Computed values

Rb2Mn3S4 (C222); PBE; site magnetic moment (max.) 3.74 Bohr magnetons; saturation magnetic polarisation J_s 0.27 T
PtInSn (F-43m); r²SCAN; volume per atom 22.1 A^3/atom
perovskite RhCaO3 (Pnma); a test of r2SCAN's magnetic order (no splitting calculated); average altermagnetic splitting ⟨ΔE⟩ from HSE06 0.000 eV
PtMn2CaO6 (Cmmm); HSE06; electronic band gap at the HSE06 level 0.00 eV